First-principles data

Formula, Case, Functional, Remark, Shortest adsorbate–surface As–Zn distance [Å], Largest adsorption-induced change in As-H bond length [Å]
AsH₃ on wurtzite ZnO(0001) hydroxylated with 5.6 bridging OH per square nanometre, "non-dissociative adsorption, θ = 0.92 nm⁻²", r²SCAN+rVV10, the slab has an unscreened polarization field, 3.08, 0.007